N occupying the oxygen site in amorphous 1:3:2 In-Ga-Zn oxide; HISS (remark: a learned potential made the glass; not checked against measurements, and a related check on crystals missed); standard deviation over sites of the transition level (+1/-1): 0.21 eV; standard deviation over sites of the transition level above valence band (+1/-1): 0.19 eV
Ru_6/TiO2(110) (rutile, clean surface), minimum-energy configuration found, non-reacted with the surface; rev-vdW-DF2 (remark: the same calculation in r2SCAN+rVV10 missed its lab check; depends on the slab's thickness); binding energy per atom against isolated adatoms (positive if bound): 2.25 eV; energy to detach one atom as an isolated adatom: 3.51 eV; energy per atom relative to the bulk metal: 2.15 eV; binding energy per atom against free atoms (positive if bound): 5.01 eV; energy to split into adsorbed clusters of 4 and 2 atoms: 3.79 eV; energy to split into adsorbed clusters of 3 and 3 atoms: 4.80 eV
single Na atom on suspended pristine single-layer h-BN, 6% biaxial tension applied; HSE06+rVV10 on r2SCAN+rVV10 geometries (remark: not checked against measurements); barrier to pass through the sheet from where it lands: 6.84 eV
reaction of adsorbed TiF4 with adsorbed AlCl3 to give adsorbed AlCl3F and adsorbed TiF3 on Al-terminated γ-TiAl(110); harmonic transition-state theory on optB88-vdW//rev-vdW-DF2 (remark: the same calculation in rev-vdW-DF2 missed its lab check on barriers); log10 of the forward rate constant in s⁻¹ (200 °C, per site at unit coverages): 3.5; log10 of the forward rate constant in s⁻¹ (300 °C, per site at unit coverages): 5.1; log10 of the forward rate constant in s⁻¹ (400 °C, per site at unit coverages): 6.3; log10 of the backward rate constant in s⁻¹ (300 °C, per site at unit coverages): 12.3
reaction Ru(acac)3(g) + SiH3N(CH3)2(g) → RuSi(s) + 6/5 CH2CCCCH2(g) + CH3NCH2(g) + 3 CH3CHO(g) + 3 CO(g) + 41/10 H2(g), acac: acetylacetonate; optB88-vdW//rev-vdW-DF2 (remark: this method missed its lab check, putting depositions too far uphill); electronic reaction energy: 10.09 eV; reaction free energy with each gas at 1 bar (200 °C): 1.24 eV; reaction free energy with each gas at 1 bar (300 °C): -0.33 eV; reaction free energy with each gas at 1 bar (400 °C): -1.90 eV
two H sitting in one O vacancy of amorphous In-Ga-Zn oxide having In:Ga:Zn = 10:1:1; HISS (remark: a learned potential made the glass; not checked against measurements; in r2SCAN it would probably ionise first at some sites); standard deviation over sites of the lowest single-hop barrier (charge 0, H moves among the metals): 0.33 eV
the reaction SiHCl* → SiCl* + H* on Si-terminated IrSi(011) (axes b < a < c); harmonic transition-state theory on optB88-vdW//rev-vdW-DF2 (remark: the same calculation in rev-vdW-DF2 missed its lab check on barriers; the saddle has no imaginary mode on a rigid slab); log10 of the forward rate constant in s⁻¹ (200 °C): 9.4; log10 of the forward rate constant in s⁻¹ (300 °C): 10.0; log10 of the forward rate constant in s⁻¹ (400 °C): 10.4; log10 of the backward rate constant in s⁻¹ (300 °C, per site at unit coverages): 11.0
reaction TiCpCl* → Ti(Cp)* + Cl* on Al-terminated Al3Ti(110); harmonic transition-state theory on optB88-vdW//rev-vdW-DF2 (remark: the same calculation in rev-vdW-DF2 missed its lab check on barriers); log10 of the forward rate constant in s⁻¹ (200 °C): 9.0; log10 of the forward rate constant in s⁻¹ (300 °C): 9.7; log10 of the forward rate constant in s⁻¹ (400 °C): 10.2; log10 of the backward rate constant in s⁻¹ (300 °C, per site at unit coverages): 10.4
amorphous In-Ga-Zn oxide (In:Ga:Zn = 1:4:1), O atom (bonded to 1 In, 2 Ga and 1 Zn at 1.94 to 2.28 Å), defect-free, quenched sample 2; DFT-r2SCAN (remark: such values missed their lab check; a learned potential made the glass); quadrupole coupling C_Q of ¹⁷O: 2.17 MHz; field-gradient asymmetry η: 0.08
a-InGaZnO (In:Ga:Zn = 1:1:2), Ga atom (bonded to 4 O at 1.85 to 1.90 Å), quenched sample no. 6, free of defects; r2SCAN with semicore states (remark: such values missed their lab check; a learned potential made the glass); quadrupole coupling C_Q of ⁷¹Ga: 34.8 MHz
a-InGaZnO (In:Ga:Zn = 4:2:3), O atom (bonded to 2 In, 1 Ga and 1 Zn; to 2 In and 1 Zn without the defect; 3.08 Å from the defect) at an O vacancy (charge +2; the missing O was bonded to 4 In; nearest metals In at 2.3 Å, In at 2.3 Å, In at 2.6 Å, In at 2.6 Å and In at 3.3 Å); DFT-r2SCAN (remark: not checked against measurements; a learned potential made the glass; without the cell's charged background, about 0.2 eV higher per unit of positive charge; with the core hole its sign may differ); initial-state O 1s binding-energy shift (relative to its element's mean in the defect-free film): -0.04 eV; initial-state O 1s binding-energy shift (relative to the same atom without the defect): 0.46 eV
gas-phase reaction IrI3 + NH3 → IrI2(NH2) + HI; ωB97M(2)//PBE0-D3(BJ) (remark: not checked against measurements; a ground state's spin is unsure); reaction enthalpy at 298 K: 41.5 kJ/mol